## CdSb [Pbca]
PBE results
longest distance from Sb to its first shell of neighbours: 3.172 Å

## In₂GaAlSb₄ [Pmm2], under uniaxial strain of -2% in the [010] direction
LDA results
longest distance from Sb to its first shell of neighbours: 2.775 Å
mean transverse strain: 0.544 %